* the reaction CH3C(O)CHCHCHCH* + O* → CH2C(O)CHCHCHCH* + OH* on Rh(111): harmonic transition-state theory on rev-vdW-DF2 (remark: this method missed its lab check on barriers; the barrier may be too low, as DFT didn't follow the whole path) log10 of the forward rate constant in s⁻¹ at 200 °C, per site at unit coverages 2.6, log10 of the forward rate constant in s⁻¹ at 300 °C, per site at unit coverages 4.4, log10 of the forward rate constant in s⁻¹ at 400 °C, per site at unit coverages 5.7, lg(k_rev/s⁻¹) at 300 °C, site-normalised, unit coverages 4.3
* the reaction Ir(MeCp)(chd)* + O* → Ir(cyclo[CH2CHCHCHCHCH])(MeCp)* + OH* on Ir(111), chd: 1,3-cyclohexadiene: harmonic transition-state theory on RPBE//rev-vdW-DF2 log10 of the forward rate constant in s⁻¹ at 200 °C, per site at unit coverages 5.8, log10 of the forward rate constant in s⁻¹ at 300 °C, per site at unit coverages 7.2, log10 of the forward rate constant in s⁻¹ at 400 °C, per site at unit coverages 8.3, lg(k_rev/s⁻¹) at 300 °C, site-normalised, unit coverages 0.0
* dissociation of adsorbed AlF into adsorbed Al and F on Mo(321): harmonic transition-state theory on optB88-vdW//rev-vdW-DF2 (remark: the same calculation in rev-vdW-DF2 missed its lab check on barriers) log10 of the forward rate constant in s⁻¹ at 200 °C 7.5, log10 of the forward rate constant in s⁻¹ at 300 °C 8.3, log10 of the forward rate constant in s⁻¹ at 400 °C 8.9, lg(k_rev/s⁻¹) at 300 °C, site-normalised, unit coverages 7.4, log10 of the reactive sticking coefficient at 300 °C 0.0
* CH₂CH* dissociation to CH₂C* + H* at the (0001) surface of ruthenium: harmonic transition-state theory on r2SCAN+rVV10//rev-vdW-DF2 (remark: the same calculation in rev-vdW-DF2 missed its lab check on barriers) log10 of the forward rate constant in s⁻¹ at 200 °C 12.8, log10 of the forward rate constant in s⁻¹ at 300 °C 12.9, log10 of the forward rate constant in s⁻¹ at 400 °C 13.0, lg(k_rev/s⁻¹) at 300 °C, site-normalised, unit coverages 7.3
* Ta(CH₃)₃Cl₂(a) + H(a) → Ta(CH₃)₃Cl(a) + HCl(a) on TaSi₂(101̄2) (Si-terminated): harmonic transition-state theory on r2SCAN+rVV10//rev-vdW-DF2 (remark: the same calculation in rev-vdW-DF2 missed its lab check on barriers) log10 of the forward rate constant in s⁻¹ at 200 °C, per site at unit coverages -1.8, log10 of the forward rate constant in s⁻¹ at 300 °C, per site at unit coverages 0.9, log10 of the forward rate constant in s⁻¹ at 400 °C, per site at unit coverages 2.8, lg(k_rev/s⁻¹) at 300 °C, site-normalised, unit coverages 9.4
* bromine loss from adsorbed SiH₂Br (SiH₂Br* → SiH₂* + Br*) on the Mo/Si-terminated (110) slab of tetragonal MoSi₂: harmonic transition-state theory on rev-vdW-DF2 (remark: this method missed its lab check on barriers) log10 of the forward rate constant in s⁻¹ at 200 °C 11.4, log10 of the forward rate constant in s⁻¹ at 300 °C 11.7, log10 of the forward rate constant in s⁻¹ at 400 °C 11.8, lg(k_rev/s⁻¹) at 300 °C, site-normalised, unit coverages 7.4
* the reaction CH3CH2CH2* → CH3CHCH2* + H* on Al/Co-terminated CoAl(110): harmonic transition-state theory on rev-vdW-DF2 (remark: this method missed its lab check on barriers) log10 of the forward rate constant in s⁻¹ at 200 °C 12.1, log10 of the forward rate constant in s⁻¹ at 300 °C 12.1, log10 of the forward rate constant in s⁻¹ at 400 °C 12.1, lg(k_rev/s⁻¹) at 300 °C, site-normalised, unit coverages 4.9
* conversion of Ta(CH₃CH(CH₂)CH₃)Br₄ to Ta(CH₃C(CH₂)CH₃)Br₄ + H (all species adsorbed) on the Al termination of Al₃Ta(110): harmonic transition-state theory on r2SCAN+rVV10//rev-vdW-DF2 (remark: the same calculation in rev-vdW-DF2 missed its lab check on barriers; the barrier may be too low, as DFT didn't follow the whole path) log10 of the forward rate constant in s⁻¹ at 200 °C -2.9, log10 of the forward rate constant in s⁻¹ at 300 °C 0.1, log10 of the forward rate constant in s⁻¹ at 400 °C 2.2, lg(k_rev/s⁻¹) at 300 °C, site-normalised, unit coverages 4.2
* *AlH(CH₃)₂Cl + *Ir(CO)₃ → *Ir(CH₃)(CO)₃ + *AlH(CH₃)Cl on the mixed Al/Ir-terminated IrAl(110) surface: harmonic transition-state theory on RPBE//rev-vdW-DF2 (remark: a bond is so stretched that an adsorbate may be little more than its pieces) log10 of the forward rate constant in s⁻¹ at 200 °C, per site at unit coverages -3.7, log10 of the forward rate constant in s⁻¹ at 300 °C, per site at unit coverages -0.7, log10 of the forward rate constant in s⁻¹ at 400 °C, per site at unit coverages 1.5, lg(k_rev/s⁻¹) at 300 °C, site-normalised, unit coverages -3.6
* the reaction CoCl2* + Si* → CoCl* + SiCl* on Si-terminated CoSi2(111): harmonic transition-state theory on r2SCAN+rVV10//rev-vdW-DF2 (remark: the same calculation in rev-vdW-DF2 missed its lab check on barriers) log10 of the forward rate constant in s⁻¹ at 200 °C, per site at unit coverages 6.6, log10 of the forward rate constant in s⁻¹ at 300 °C, per site at unit coverages 7.7, log10 of the forward rate constant in s⁻¹ at 400 °C, per site at unit coverages 8.5, lg(k_rev/s⁻¹) at 300 °C, site-normalised, unit coverages 4.2
* dissociation step *Al(CH₂CHCH₂)(C₂H₅) → *Al(CH₂CHCH₂) + *C₂H₅ on the (110) facet of NiAl terminated by both Al and Ni: harmonic transition-state theory on RPBE//rev-vdW-DF2 log10 of the forward rate constant in s⁻¹ at 200 °C 4.3, log10 of the forward rate constant in s⁻¹ at 300 °C 5.9, log10 of the forward rate constant in s⁻¹ at 400 °C 7.0, lg(k_rev/s⁻¹) at 300 °C, site-normalised, unit coverages 8.6
* C₂H₆* → 2 CH₃* on the Si-terminated TiSi(210) surface (b < c < a): harmonic transition-state theory on r2SCAN+rVV10//rev-vdW-DF2 (remark: the same calculation in rev-vdW-DF2 missed its lab check on barriers) log10 of the forward rate constant in s⁻¹ at 200 °C -14.6, log10 of the forward rate constant in s⁻¹ at 300 °C -10.0, log10 of the forward rate constant in s⁻¹ at 400 °C -6.7, lg(k_rev/s⁻¹) at 300 °C, site-normalised, unit coverages -5.3, log10 of the reactive sticking coefficient at 300 °C -21.6